DFT results

1. GaAlAsN in #160: PET-OMat-S (machine-learned potential) volume 16.7 Å³ per atom
2. ordered In0.5Ga2.5BN4 in #160: r²SCAN volume 10.5 Å³ per atom